Calculated properties

Compound & System & Method & Remark & Result \\
\hline
a (001) superlattice of anatase TiO2 and SnO2 & 2 and 2 cation planes in turn, stress-free, space group Pmma, the ideal anatase cell's axes a ≤ b, single domain at 0 K and fixed strain & DFT (PBEsol) & the same calculation in r2SCAN+rVV10 missed its lab check & mean static permittivity 64.6; static permittivity normal to the layers 13.9; static permittivity along a 74.6; static permittivity along b 105; static permittivity along c 13.9 \\
tetragonal (P42/nmc) ZrO$_2$ doped with La on 6.25% of the cation sites, with compensating vacancies on 1.56% and uncompensated vacancies on 3.12% of the O sites & cell and ions relaxed to zero stress, single Zr$_{30}$La$_2$O$_{61}$ SQS cell & DFT (r2SCAN) & the same calculation in r2SCAN+rVV10 missed its lab check & mean static permittivity (at fixed strain) 50.5; lowest principal static permittivity (at fixed strain) 21.5; middle principal static permittivity (at fixed strain) 52.5; highest principal static permittivity (at fixed strain) 77.5 \\
Mg-doped tetragonal (P42/nmc) HfO$_2$ with Mg on 6.25% of cation sites and compensating vacancies on 3.12% of O sites & in-plane lattice fixed to the polar phase's (001) plane at 0% biaxial strain, most stable orientation of this phase, one Hf$_{30}$Mg$_2$O$_{62}$ special quasirandom structure & DFT (PBEsol) & the same calculation in r2SCAN+rVV10 missed its lab check; the tetragonal cell is distorted, and is tetragonal only on average & mean static permittivity (at fixed strain) 35.2; static permittivity normal to the film (at fixed strain, with its fourfold axis in the film's plane) 38.6; lowest principal static permittivity (at fixed strain) 20.3; middle principal static permittivity (at fixed strain) 35.4; highest principal static permittivity (at fixed strain) 49.8 \\
P21/c ZrO$_2$ with 12.5% of the cations replaced by Ti & cell and ions relaxed to zero stress, single Zr$_{28}$Ti$_4$O$_{64}$ SQS cell & DFT-LDA & - & mean static permittivity (at fixed strain) 21.7; lowest principal static permittivity (at fixed strain) 16.9; middle principal static permittivity (at fixed strain) 23.0; highest principal static permittivity (at fixed strain) 25.1 \\
HfO$_2$ with the monoclinic P21/c structure, Sc acceptors on 6.25% of the cation sublattice, O-site vacancies (1.56%) providing charge compensation & in-plane lattice fixed to the polar phase's (001) plane at +1% biaxial strain, most stable orientation of this phase, one Hf$_{30}$Sc$_2$O$_{63}$ special quasirandom structure & DFT-LDA & not checked against measurements & mean static permittivity (at fixed strain) 17.8; static permittivity normal to the film (at fixed strain, with its long axis along the film's normal and its twofold axis in the film's plane) 14.9; mean optical permittivity 4.96; lowest principal static permittivity (at fixed strain) 14.6; middle principal static permittivity (at fixed strain) 19.0; highest principal static permittivity (at fixed strain) 19.6 \\
Ge-doped polar orthorhombic ZrO$_2$ (Pca2₁) with Ge on 6.25% of cation sites & cell and ions relaxed to zero stress, single Zr$_{30}$Ge$_2$O$_{64}$ SQS cell & r2SCAN+rVV10 & - & mean static permittivity (at fixed strain) 27.0; static permittivity along the long axis a (at fixed strain) 20.5; static permittivity along b (at fixed strain) 29.5; static permittivity along the polar axis c (at fixed strain) 30.9 \\
monoclinic (P21/c) Hf0.5Zr0.5O2 with Ga on 12.5% of the cation sites and compensating vacancies on 3.12% of the O sites & clamped to the polar phase's (001) plane at -2% biaxial strain, in its own lowest orientation, one quasi-random Hf14Zr14Ga4O62 cell & DFT (r2SCAN) & not checked against measurements & mean static permittivity (at fixed strain) 17.6; static permittivity normal to the film (at fixed strain, with its long axis along the film's normal and its twofold axis in the film's plane) 15.8; mean optical permittivity 4.60; lowest principal static permittivity (at fixed strain) 15.4; middle principal static permittivity (at fixed strain) 18.4; highest principal static permittivity (at fixed strain) 19.0 \\
Hf$_{0.5}$Zr$_{0.5}$O$_2$ with the monoclinic P21/c structure, Al acceptors on 6.25% of the cation sublattice, O-site vacancies (1.56%) providing charge compensation & in-plane lattice fixed to the polar phase's (001) plane at -3% biaxial strain, most stable orientation of this phase, one Hf$_{15}$Zr$_{15}$Al$_2$O$_{63}$ special quasirandom structure & DFT (r2SCAN) & not checked against measurements & mean static permittivity (at fixed strain) 17.9; static permittivity normal to the film (at fixed strain, with its long axis along the film's normal and its twofold axis in the film's plane) 15.4; mean optical permittivity 4.64; lowest principal static permittivity (at fixed strain) 14.9; middle principal static permittivity (at fixed strain) 18.8; highest principal static permittivity (at fixed strain) 20.1 \\
o-Hf$_{0.5}$Zr$_{0.5}$O$_2$ (Pca2₁, polar) & (101)-oriented film at 0% biaxial strain, single Hf$_{16}$Zr$_{16}$O$_{64}$ special quasirandom structure & DFT (PBEsol) & not checked against measurements & mean static permittivity (at fixed strain) 24.2; static permittivity normal to the film (at fixed strain) 23.0; mean optical permittivity 5.33; static permittivity along the long axis a (at fixed strain) 21.2; static permittivity along b (at fixed strain) 26.8; static permittivity along the polar axis c (at fixed strain) 24.6 \\
monoclinic (P21/c) HfO2 with Lu on 6.25% of the cation sites and Ta on 6.25% of the cation sites & stress-free, one quasi-random Hf28Lu2Ta2O64 cell & DFT (PBEsol) & - & mean static permittivity (at fixed strain) 18.7; lowest principal static permittivity (at fixed strain) 15.2; middle principal static permittivity (at fixed strain) 19.4; highest principal static permittivity (at fixed strain) 21.4 \\
monoclinic (P21/c) ZrO2 with Zn on 3.12% of the cation sites and compensating vacancies on 1.56% of the O sites & clamped to the polar phase's (001) plane at -2% biaxial strain, in its own lowest orientation, one quasi-random Zr31ZnO63 cell & DFT (PBEsol) & not checked against measurements & mean static permittivity (at fixed strain) 19.5; static permittivity normal to the film (at fixed strain, with its long axis along the film's normal and its twofold axis in the film's plane) 16.6; mean optical permittivity 5.29; lowest principal static permittivity (at fixed strain) 16.4; middle principal static permittivity (at fixed strain) 20.5; highest principal static permittivity (at fixed strain) 21.6 \\
monoclinic (P21/c) ZrO2 with Y on 6.25% of the cation sites, Si on 3.12% of the cation sites and compensating vacancies on 1.56% of the O sites & stress-free, one quasi-random Zr29Y2SiO63 cell & hybrid DFT (HSE06) & - & mean static permittivity (at fixed strain) 18.9; lowest principal static permittivity (at fixed strain) 16.5; middle principal static permittivity (at fixed strain) 18.9; highest principal static permittivity (at fixed strain) 21.4 \\
tetragonal (P42/nmc) HfO2 with Ce on 12.5% of the cation sites & clamped to the polar phase's (111) plane at +2% biaxial strain, in its own lowest orientation, one quasi-random Hf28Ce4O64 cell & r2SCAN+rVV10 & this method missed its lab check; the tetragonal cell is distorted, and is tetragonal only on average & mean static permittivity (at fixed strain) 30.6; static permittivity normal to the film (at fixed strain, with its fourfold axis at about 55° to the film's normal) 25.2; lowest principal static permittivity (at fixed strain) 22.7; middle principal static permittivity (at fixed strain) 29.6; highest principal static permittivity (at fixed strain) 39.5 \\
Zn-doped tetragonal (P42/nmc) Hf$_{0.5}$Zr$_{0.5}$O$_2$ with Zn on 3.12% of cation sites and compensating vacancies on 1.56% of O sites & cell and ions relaxed to zero stress, single Zr$_{16}$Hf$_{15}$ZnO$_{63}$ SQS cell & hybrid DFT (HSE06) & the same calculation in r2SCAN+rVV10 missed its lab check; the tetragonal cell is distorted, and is tetragonal only on average; functionals disagree widely & mean static permittivity (at fixed strain) 34.5; lowest principal static permittivity (at fixed strain) 20.3; middle principal static permittivity (at fixed strain) 38.8; highest principal static permittivity (at fixed strain) 44.3 \\
ZrO$_2$ with the monoclinic P21/c structure, Lu acceptors on 6.25% of the cation sublattice, O-site vacancies (1.56%) providing charge compensation & cell and ions relaxed to zero stress, single Zr$_{30}$Lu$_2$O$_{63}$ SQS cell & hybrid DFT (HSE06) & - & mean static permittivity (at fixed strain) 19.0; lowest principal static permittivity (at fixed strain) 16.2; middle principal static permittivity (at fixed strain) 19.7; highest principal static permittivity (at fixed strain) 21.1 \\
polar orthorhombic (Pca21) ZrO2 with Si on 6.25% of the cation sites & (001) film at -3% biaxial strain, one quasi-random Zr30Si2O64 cell & DFT (PBEsol) & not checked against measurements & mean static permittivity (at fixed strain) 24.4; static permittivity normal to the film (at fixed strain) 28.1; mean optical permittivity 5.44; static permittivity along the long axis a (at fixed strain) 20.9; static permittivity along b (at fixed strain) 24.2; static permittivity along the polar axis c (at fixed strain) 28.1 \\
Al-doped rutile TiO$_2$ with 2 Al replacing Ti and 1 O vacancy per 16 formula units & lowest arrangement found, (110) film strained 50% of the way to the lattice of SnO2, space group Cm, the ideal rutile cell's axes a ≤ b, single domain at 0 K and fixed strain & DFT-LDA & the same calculation in r2SCAN+rVV10 missed its lab check; the rutile cell can't hold a distortion that may lower it; for one orientation of the dopants; the cell is polar, so this may be a frozen ferroelectric's response; undoped rutile TiO2 comes out much too soft & mean static permittivity 136; static permittivity normal to the film 41.6; static permittivity along a 121; static permittivity along b 121; static permittivity along c 166 \\
orthorhombic Pca2₁ ZrO$_2$ with Ge on 6.25% of cation sites, the dopants ordered in consecutive neighbouring cation planes perpendicular to the polar phase's b axis & Zr$_{30}$Ge$_2$O$_{64}$ supercell, cell shape and volume relaxed to zero stress & DFT (r2SCAN) & the polar phase is strongly distorted; the cell is held, and may deform if free; linear only in small fields; functionals disagree widely & mean static permittivity (at fixed strain) 55.9; static permittivity along the long axis a (at fixed strain) 29.2; static permittivity along b (at fixed strain) 40.9; static permittivity along the polar axis c (at fixed strain) 97.7 \\
monoclinic HfO$_2$ of space group P21/c doped with Al (3.12% of cation sites) and Gd (3.12% of cation sites), compensated by vacancies on 1.56% of O sites & cell and ions relaxed to zero stress, single Hf$_{30}$AlGdO$_{63}$ SQS cell & r2SCAN+rVV10 & - & mean static permittivity (at fixed strain) 17.4; lowest principal static permittivity (at fixed strain) 14.8; middle principal static permittivity (at fixed strain) 18.4; highest principal static permittivity (at fixed strain) 19.0 \\
monoclinic (P21/c) Hf0.5Zr0.5O2 with Al on 6.25% of the cation sites, Ge on 3.12% of the cation sites and compensating vacancies on 1.56% of the O sites & stress-free, one quasi-random Zr15Hf14Al2GeO63 cell & DFT (r2SCAN) & - & mean static permittivity (at fixed strain) 18.8; lowest principal static permittivity (at fixed strain) 16.3; middle principal static permittivity (at fixed strain) 19.2; highest principal static permittivity (at fixed strain) 21.0 \\
o-HfO$_2$ (Pca2₁, polar) & (101) film, ε$_{xx}$ = ε$_{yy}$ = -1% & DFT (PBEsol) & not checked against measurements & mean static permittivity (at fixed strain) 21.6; static permittivity normal to the film (at fixed strain) 21.3; mean optical permittivity 5.14; static permittivity along the long axis a (at fixed strain) 19.6; static permittivity along b (at fixed strain) 23.4; static permittivity along the polar axis c (at fixed strain) 21.9 \\
Ba-doped SrTiO$_3$ perovskite (3 Ba replacing Sr per 4 f.u.) & lowest arrangement found, (001) film at -1% biaxial strain, space group P4mm, pseudocubic axes a ≤ b, single domain at 0 K and fixed strain & DFT-LDA & the same calculation in r2SCAN+rVV10 missed its lab check; functionals give different space groups; for one orientation of the dopants; the cell is polar, so this may be a frozen ferroelectric's response; omits the quantum motion that keeps real SrTiO3 non-polar & mean static permittivity 226; static permittivity normal to the film 45.4; static permittivity along a 316; static permittivity along b 316; static permittivity along c 45.4 \\
Hf$_{0.5}$Zr$_{0.5}$O$_2$:Er (Pca2₁, 6.25% cation-site substitution, 1.56% of O sites vacant for charge balance) & (001)-oriented film at +2% biaxial strain, single Hf$_{15}$Zr$_{15}$Er$_2$O$_{63}$ special quasirandom structure & DFT (r2SCAN) & not checked against measurements & mean static permittivity (at fixed strain) 26.1; static permittivity normal to the film (at fixed strain) 27.5; mean optical permittivity 4.78; static permittivity along the long axis a (at fixed strain) 21.4; static permittivity along b (at fixed strain) 29.4; static permittivity along the polar axis c (at fixed strain) 27.5 \\
tetragonal P42/nmc ZrO$_2$ with Ce substituting 12.5% of the cations & in-plane lattice fixed to the polar phase's (001) plane at 0% biaxial strain, most stable orientation of this phase, one Zr$_{28}$Ce$_4$O$_{64}$ special quasirandom structure & DFT (r2SCAN) & the same calculation in r2SCAN+rVV10 missed its lab check & mean static permittivity (at fixed strain) 59.3; static permittivity normal to the film (at fixed strain, with its fourfold axis in the film's plane) 78.1; lowest principal static permittivity (at fixed strain) 20.1; middle principal static permittivity (at fixed strain) 76.9; highest principal static permittivity (at fixed strain) 80.8 \\
B-doped tetragonal (P42/nmc) HfO$_2$ with B on 6.25% of cation sites and compensating vacancies on 1.56% of O sites & cell and ions relaxed to zero stress, single Hf$_{30}$B$_2$O$_{63}$ SQS cell & DFT-LDA & the same calculation in r2SCAN+rVV10 missed its lab check; the tetragonal cell is distorted, and is tetragonal only on average & mean static permittivity (at fixed strain) 28.6; lowest principal static permittivity (at fixed strain) 20.6; middle principal static permittivity (at fixed strain) 28.4; highest principal static permittivity (at fixed strain) 36.8 \\
TiO$_2$:Bi,Ta (rutile, 1 Bi_Ti + 1 Ta_Ti in 8 f.u.) & minimum-energy arrangement among those tried, cell and ions relaxed to zero stress, Cm, a ≤ b along the undistorted rutile axes, single-domain state, fixed cell, 0 K & r2SCAN+rVV10 with PBEsol's Born charges and ε∞ & this method missed its lab check; the cell is polar, so this may be a frozen ferroelectric's response; undoped rutile TiO2 comes out much too soft & mean static permittivity 67.2; static permittivity along a 65.8; static permittivity along b 65.8; static permittivity along c 69.9 \\
ZrO$_2$:Mn (Pca2₁, 9.38% cation-site substitution, 4.69% of O sites vacant for charge balance) & cell and ions relaxed to zero stress, single Zr$_{29}$Mn$_3$O$_{61}$ SQS cell & DFT-LDA & a more distorted form of the stress-free polar phase is lower & mean static permittivity (at fixed strain) 28.6; static permittivity along the long axis a (at fixed strain) 22.5; static permittivity along b (at fixed strain) 26.8; static permittivity along the polar axis c (at fixed strain) 36.3 \\
Hf$_{0.5}$Zr$_{0.5}$O$_2$ with the monoclinic P21/c structure, La acceptors on 6.25% of the cation sublattice, O-site vacancies (1.56%) providing charge compensation & in-plane lattice fixed to the polar phase's (111) plane at +1% biaxial strain, most stable orientation of this phase, one Hf$_{15}$Zr$_{15}$La$_2$O$_{63}$ special quasirandom structure & DFT-LDA & not checked against measurements & mean static permittivity (at fixed strain) 20.2; static permittivity normal to the film (at fixed strain, with its long axis at about 55° to the film's normal, its twofold axis at about 55° to the film's normal and the normal within its obtuse angle) 21.0; mean optical permittivity 5.31; lowest principal static permittivity (at fixed strain) 18.0; middle principal static permittivity (at fixed strain) 20.6; highest principal static permittivity (at fixed strain) 21.9 \\
MgO:Be (rock salt, 4 Be_Mg in 16 f.u.) & one quasi-random cell, (001) film clamped to the lattice of NbN, space group P1, pseudocubic axes a ≤ b, single domain at 0 K and fixed strain & r2SCAN+rVV10 with PBEsol's Born charges and ε∞ & this method missed its lab check; the rock-salt cell is far from its ideal form; r2SCAN+rVV10 misses the rise in permittivity seen in real (Be,Mg)O films & mean static permittivity 14.6; static permittivity normal to the film 9.50; static permittivity along a 13.9; static permittivity along b 20.4; static permittivity along c 9.49 \\
Pca2_1 HfO$_2$:(Gd,Sc) with 6.25% Gd and 6.25% Sc on the cation sublattice and 3.12% charge-compensating V_O on the O sublattice & cell and ions relaxed to zero stress, single Hf$_{28}$Gd$_2$Sc$_2$O$_{62}$ SQS cell & DFT (PBEsol) & - & mean static permittivity (at fixed strain) 22.5; static permittivity along the long axis a (at fixed strain) 20.1; static permittivity along b (at fixed strain) 23.3; static permittivity along the polar axis c (at fixed strain) 24.0 \\
cation-codoped polar orthorhombic ZrO$_2$ containing Y (6.25% of cation sites) and Ta (6.25% of cation sites) & (001)-oriented film at 0% biaxial strain, single Zr$_{28}$Y$_2$Ta$_2$O$_{64}$ special quasirandom structure & DFT (r2SCAN) & not checked against measurements & mean static permittivity (at fixed strain) 26.3; static permittivity normal to the film (at fixed strain) 28.1; mean optical permittivity 5.02; static permittivity along the long axis a (at fixed strain) 22.2; static permittivity along b (at fixed strain) 28.7; static permittivity along the polar axis c (at fixed strain) 28.1 \\
Ge-doped polar orthorhombic Hf$_{0.5}$Zr$_{0.5}$O$_2$ (Pca2₁) with Ge on 6.25% of cation sites & (001)-oriented film at -1% biaxial strain, single Hf$_{15}$Zr$_{15}$Ge$_2$O$_{64}$ special quasirandom structure & DFT (PBEsol) & not checked against measurements & mean static permittivity (at fixed strain) 24.1; static permittivity normal to the film (at fixed strain) 26.4; mean optical permittivity 5.30; static permittivity along the long axis a (at fixed strain) 20.0; static permittivity along b (at fixed strain) 25.8; static permittivity along the polar axis c (at fixed strain) 26.4 \\